DFT results

In7P5As2 [I-4m2] | vdW-DF2 | calculated HOMO-LUMO gap 0.049 eV